cyclo-CCCCCHCH_ads at the Si/Ti-terminated Ti₅Si₃(0001) surface was studied in rev-vdW-DF2 (remark: the program warned about an electronic state), where its shortest bond from adsorbate C to surface Ti equals 2.01 Å, its shortest bond from adsorbate C to surface Si equals 1.92 Å, its longest C-C bond length within the adsorbate equals 1.45 Å and its C-H bond length within the adsorbate equals 1.09 Å.